Simulation summary

Compound & Case & Theory & Remark & Hole barrier height for polarization directed toward the interface [eV] \\
\hline
short-circuited ZrB$_{2}$(0001)/Pca2_1-Hf$_{0.5}$Zr$_{0.5}$O$_{2}$(001)/ZrB$_{2}$(0001) heterostructure with each electrode terminated by its B plane & single-domain ordered-alloy film of 8 cation layers, abrupt interfaces, AlB$_{2}$-type ZrB$_{2}$ coherently strained to the film, cubic fluorite as the polarization reference & TASK on r2SCAN+rVV10 geometries & the same calculation in HSE06 missed its lab check & 2.30 \\
a shorted capacitor of polar (Pca21) Hf0.5Zr0.5O2 (001) between N-ended VN(111) electrodes & 8 cation planes thick, ordered alloy, rock-salt VN strained to fit the film, abrupt single-domain model, polarization counted from cubic fluorite & HSE06 band edges on the r2SCAN+rVV10 line-up & this method missed its lab check; an electrode reconstructed; sensitive to spin & 2.11 \\